Computed values

Crystal; Space group; Functional; Mean atomic volume [Å^3/atom]
Fe3Ga3O8; C2/m; r2SCAN+U; 10.5